DFT-HSE06 gives a Ti dopant on a Zr site in monoclinic zirconia in P2_1/c (charge -2, spin 1, about C1 symmetry, nucleus: O with 3 Zr at 2.11 to 2.19 Å and 1 Ti at 2.31 Å, 2.31 Å from the atom with the most spin) an oxygen-17 hyperfine interaction tensor eigenvalue closest to zero of 0.77 MHz, an intermediate-magnitude principal value of the ¹⁷O hyperfine tensor of 1.62 MHz, a principal component of A(¹⁷O) with the largest absolute value of 2.66 MHz and a core contribution to the ¹⁷O Fermi contact term of 0.09 MHz.
DFT-HSE06 gives interstitial B in low quartz (silica) (charge +2, spin 1/2, about C1 symmetry, nucleus: O with 1 B at 1.48 Å and 2 Si at 1.77 to 1.79 Å, 1.48 Å from the atom with the most spin) (remark: this charge is never the stable one) an oxygen-17 hyperfine interaction tensor eigenvalue closest to zero of -59.9 MHz, an intermediate-magnitude principal value of the ¹⁷O hyperfine tensor of -61.6 MHz, a principal component of A(¹⁷O) with the largest absolute value of -74.4 MHz and a core contribution to the ¹⁷O Fermi contact term of 0.79 MHz.
DFT-HSE06 predicts that a N dopant on an O site complexed with a N dopant on an O site in monoclinic hafnium oxide (charge +3, spin 1/2, on the O site with 3 Hf at a mean 2.08 Å and the O site with 3 Hf at a mean 2.08 Å, about C1 symmetry, nucleus: O with 4 Hf at 2.03 to 2.32 Å, 3.59 Å from the atom with the most spin) has an oxygen-17 hyperfine interaction tensor eigenvalue closest to zero of -1.48 MHz, an intermediate-magnitude principal value of the ¹⁷O hyperfine tensor of -1.74 MHz, a principal component of A(¹⁷O) with the largest absolute value of -6.47 MHz and a core contribution to the ¹⁷O Fermi contact term of 1.23 MHz.
DFT-HSE06 gives interstitial N in alpha-alumina (charge +1, spin 1, about C1 symmetry, nucleus: O with 1 N at 1.26 Å and 2 Al at 1.86 to 2.16 Å, 1.26 Å from the atom with the most spin) (remark: a lower, rearranged state exists; the ground state is unsure) an oxygen-17 hyperfine interaction tensor eigenvalue closest to zero of -25.8 MHz, an intermediate-magnitude principal value of the ¹⁷O hyperfine tensor of 28.1 MHz, a principal component of A(¹⁷O) with the largest absolute value of -77.5 MHz and a core contribution to the ¹⁷O Fermi contact term of 42.9 MHz.
DFT-HSE06 gives Co on Zn's site in wurtzite ZnO in P63mc (charge +1, spin 2, about Cs symmetry, nucleus: O with 4 Zn at 1.95 to 1.98 Å, 4.96 Å from the atom with the most spin, mean of 6 alike) an oxygen-17 hyperfine interaction tensor eigenvalue closest to zero of -0.09 MHz, an intermediate-magnitude principal value of the ¹⁷O hyperfine tensor of -0.11 MHz, a principal component of A(¹⁷O) with the largest absolute value of -0.75 MHz and a core contribution to the ¹⁷O Fermi contact term of 0.11 MHz.
DFT-HSE06 predicts that a C dopant on an O site in HZO in Pc (polar orthorhombic phase, Hf and Zr in alternate (001) planes, charge -1, spin 1/2, on the O site with 2 Hf and 2 Zr at a mean 2.19 Å, about C1 symmetry, nucleus: O with 2 Zr at 2.02 to 2.16 Å and 1 Hf at 2.15 Å, 2.84 Å from the atom with the most spin) (remark: this charge is never the stable one) has an oxygen-17 hyperfine interaction tensor eigenvalue closest to zero of -3.81 MHz, an intermediate-magnitude principal value of the ¹⁷O hyperfine tensor of -3.93 MHz, a principal component of A(¹⁷O) with the largest absolute value of -11.6 MHz and a core contribution to the ¹⁷O Fermi contact term of 1.91 MHz.
DFT-HSE06 predicts that interstitial O complexed with an O dopant on a C site in 4H-silicon carbide in P6_3mc (4H polytype, charge +1, spin 1/2, on the hexagonal site of C, about Cs symmetry, nucleus: O with 3 Si at 1.75 to 1.80 Å, part of the defect, 2.75 Å from the atom with the most spin) (remark: this charge is never the stable one) has an oxygen-17 hyperfine interaction tensor eigenvalue closest to zero of -105 MHz, an intermediate-magnitude principal value of the ¹⁷O hyperfine tensor of -106 MHz, a principal component of A(¹⁷O) with the largest absolute value of -126 MHz and a core contribution to the ¹⁷O Fermi contact term of 3.36 MHz.
DFT-HSE06 gives a N dopant on an O site in anatase titanium dioxide (charge 0, spin 1/2, about C2v symmetry, nucleus: O with 3 Ti at 1.92 to 2.00 Å, 2.52 Å from the atom with the most spin, mean of 2 alike) (remark: this charge is never the stable one) an oxygen-17 hyperfine interaction tensor eigenvalue closest to zero of -0.36 MHz, an intermediate-magnitude principal value of the ¹⁷O hyperfine tensor of 1.40 MHz, a principal component of A(¹⁷O) with the largest absolute value of -6.18 MHz and a core contribution to the ¹⁷O Fermi contact term of 2.15 MHz.
DFT-HSE06 predicts that interstitial F complexed with a Sn dopant on a Ga site in IGZO in P2/m (Ga and Zn ordered in rows, charge +1, spin 1/2, about Cs symmetry, nucleus: O with 2 Ga at 1.81 to 2.01 Å, with the most spin) has an oxygen-17 hyperfine interaction tensor eigenvalue closest to zero of 52.2 MHz, an intermediate-magnitude principal value of the ¹⁷O hyperfine tensor of 52.4 MHz, a principal component of A(¹⁷O) with the largest absolute value of -211 MHz and a core contribution to the ¹⁷O Fermi contact term of 76.3 MHz.
DFT-HSE06 predicts that interstitial H complexed with a N dopant on an O site in monoclinic gallium oxide (charge +1, spin 1/2, on the O site with 3 Ga at a mean 1.87 Å, about C1 symmetry, nucleus: O with 3 Ga at 1.84 to 1.96 Å, 2.68 Å from the atom with the most spin) (remark: this charge is never the stable one) has an oxygen-17 hyperfine interaction tensor eigenvalue closest to zero of -11.4 MHz, an intermediate-magnitude principal value of the ¹⁷O hyperfine tensor of -11.5 MHz, a principal component of A(¹⁷O) with the largest absolute value of -38.7 MHz and a core contribution to the ¹⁷O Fermi contact term of 7.37 MHz.
DFT-HSE06 predicts that a N dopant on an O site in cassiterite (tin dioxide) (charge 0, spin 1/2, about C2v symmetry, nucleus: O with 3 Sn at 2.06 to 2.07 Å, 2.93 Å from the atom with the most spin, mean of 4 alike, the lower in isotropic coupling's size of 2 such) has an oxygen-17 hyperfine interaction tensor eigenvalue closest to zero of 1.24 MHz, an intermediate-magnitude principal value of the ¹⁷O hyperfine tensor of 1.57 MHz, a principal component of A(¹⁷O) with the largest absolute value of -3.24 MHz and a core contribution to the ¹⁷O Fermi contact term of 0.86 MHz.
DFT-HSE06 gives a vacancy of Y in cubic Y2O3 in Ia-3 (charge 0, spin 1/2, on the Y site with 6 O at a mean 2.28 Å, about C2 symmetry, nucleus: O with 4 Y at 2.29 to 2.31 Å, 2.87 Å from the atom with the most spin, mean of 2 alike) an oxygen-17 hyperfine interaction tensor eigenvalue closest to zero of -0.15 MHz, an intermediate-magnitude principal value of the ¹⁷O hyperfine tensor of -0.19 MHz, a principal component of A(¹⁷O) with the largest absolute value of -9.49 MHz and a core contribution to the ¹⁷O Fermi contact term of 2.45 MHz.